DFT results

At the r²SCAN with HSE06's shift level, melt-quenched amorphous Ge$_{14}$Si$_6$Te$_{61}$Se$_{19}$ (remark: a learned potential made the glass; this method failed a lab check: Tauc gap, between like materials) shows a calculated E$_g$ (Tauc) of 0.767 eV.